## cubic Au2TiAl [Fm-3m]
r2SCAN results
remark: metallic, and in good metals electrons carry most of the heat
Pugh ratio (K/G): 6.09
speed of sound (longitudinal): 4.02 km s⁻¹
S-wave velocity VS: 1.47 km s⁻¹
average sound velocity: 1.67 km s⁻¹
Debye temp.: 196 K
minimum lattice thermal conductivity κ_min: 0.60 W m-1 K-1

## hexagonal Y3PtZn3Ge2 [P-62m]
r2SCAN results
remark: metallic, and in good metals electrons carry most of the heat
Pugh ratio (K/G): 1.84
speed of sound (longitudinal): 4.60 km s⁻¹
S-wave velocity VS: 2.58 km s⁻¹
average sound velocity: 2.87 km s⁻¹
Debye temp.: 317 K
minimum lattice thermal conductivity κ_min: 0.75 W m-1 K-1